Computed values

r2SCAN run on GaSb in No. 216, Fe_Ga at the (110) APB, defect charge of 0 (remark: not checked against measurements) finished: segregation energy at the site closest to the fault plane (negative = bound) = 0.202 eV, ΔE_seg (most favorable site near the fault, negative = segregation favored) = -0.030 eV
r2SCAN+rVV10 on rescaled rev-vdW-DF2 geometries run on Cl in place of one Al atom 2.9 Å below the Al-terminated NiAl(100) surface (remark: the same calculation in rev-vdW-DF2 missed its lab check on pure metals; run without spin, though it may be magnetic) finished: E_seg (vs. equivalent site 5.7 Å deep, negative when this site is preferred) = -0.49 eV
PBEsol on rescaled r2SCAN geometries (VASP) run on BP in F-43m, Bi on P's site at the coherent twin boundary on (111), a rotation twin, charge 0 (remark: not checked against measurements) finished: segregation energy at the site closest to the fault plane (negative = bound) = -0.164 eV
r2SCAN (VASP) run on AlN in P63mc, Mg on Al's site at the I1 stacking fault on (0001), charge -1 (remark: not checked against measurements; uncertain by about 0.01 eV from the potential step across the fault) finished: dopant segregation energy at the site closest to the fault plane, taken from the side of the polar fault with the lower dopant energy, negative values meaning segregation is favored = 0.196 eV, minimum segregation energy over sites near the planar fault, for the side of the polar fault on which the defect has the lower energy, negative if bound to the fault = -0.005 eV
PBEsol on r2SCAN geometries run on AlAs in No. 216, Sn_As at the (110) APB, after a lateral shift from the ideal structure, charge state -1 (remark: not checked against measurements; the reference site may not be converged) finished: segregation energy at the site closest to the fault plane (negative = bound) = -0.729 eV
PBEsol on r2SCAN geometries run on Rh in No. 225, substitutional Te on the Rh site at the (111) intrinsic stacking fault (remark: not checked against measurements) finished: segregation energy at the site closest to the fault plane (negative = bound) = -0.093 eV
HSE06 on r2SCAN geometries run on BN in No. 216, Ge replacing B at the coherent twin interface with (111) twin plane, rotation twin, q = +1 (remark: not checked against measurements) finished: dopant segregation energy at the site closest to the fault plane, taken from the side of the polar fault with the lower dopant energy, negative values meaning segregation is favored = -0.093 eV, minimum segregation energy over sites near the planar fault, for the side of the polar fault on which the defect has the lower energy, negative if bound to the fault = -0.137 eV
r2SCAN run on InAs in No. 216, C_As at the (110) APB, after a lateral shift from the ideal structure, charge state -1 (remark: not checked against measurements; the reference site may not be converged) finished: segregation energy at the site closest to the fault plane (negative = bound) = -0.039 eV, ΔE_seg (most favorable site near the fault, negative = segregation favored) = -0.061 eV